Formula, Space group, Functional, Volume [Å^3/atom]
In2Ga2P3As, P3m1, HSE03, 23.7
PbBi2HfO6, R3, MS-PBEl, 16.2
Ba2ScZrO6, Fm-3m, PBEsol, 14.5
NaLiO, F-43m, PBEsol, 11.4